Computed values

Within r2SCAN+D4, rhombohedral Sb₂Te₃ [R-3m] (orbitals: Sb Te) is found to have a relative Sb-p weight at the conduction band edge of the isolated layer of 64 %, a Te s-projected share of the lowest unoccupied states of the isolated monolayer of 19 % and a relative Te-p weight at the conduction band edge of the isolated layer of 11 %.